With B2GP-PLYP-D3(BJ)//ωB97X-D3(BJ), we obtain for gaseous B(CO) (name: carbonylboron) a doublet–quartet electronic energy gap (ED − EQ) of 0.47 eV.

With scalar-relativistic r²SCAN, we obtain for a neutral Cu atom interacting with a neutral W atom in vacuum (screened-to-unscreened ratio of the internuclear potential, for the lowest state found) (remark: not checked against measurements; lacks spin-orbit coupling, which matters here) a screening function of the repulsive pair potential at 1.6 Å of 0.000362, a screening function of the repulsive pair potential at 1.8 Å of 8.08e-05, a screening function of the repulsive pair potential at 2 Å of -6.15e-05 and a screening function of the repulsive pair potential at 2.2 Å of -0.000129.

With DFT-r2SCAN, we obtain for an In atom (bonded to 5 O; 3.90 Å from the defect) at an O vacancy (charge +2; the missing O was bonded to 1 In and 2 Ga; nearest metals In at 1.9 Å, Ga at 2.0 Å, Ga at 2.1 Å, In at 3.3 Å and In at 3.4 Å) in In-Ga-O in the amorphous phase (In:Ga at. ratio 1:2) (remark: such values missed their lab check, which had only other elements; a learned potential made the glass; includes a lasting rearrangement of the glass) a QCC C_Q for In-115 of 263 MHz and a quadrupolar asymmetry of 0.13.

With transition-state theory on HSE06-D3(BJ)//r²SCAN+rVV10, we obtain for the reaction O-[C3H9Si]* + Ru(EtCp)2 → O-Ru(EtCp)* + [C3H9Si]EtCp (Ru(EtCp)2 = bis(ethylcyclopentadienyl)ruthenium) at a full inhibitor layer of (dimethylamino)trimethylsilane (bound by SiMe3(NMe2) + H* → SiC3H9* + C2H7N; 3.4 per nm²), less one molecule per cell, on Si(100)-(2×1), with one OH and one H on each dimer, and every OH on the same side of the row (1.18 nm² cell, gas at 10 Pa) (remark: not checked against measurements; from a constrained structure, not a true saddle; with estimated vibrations) a log10 of the rate constant from the adsorbed state in s⁻¹ at 250 °C of -39.2.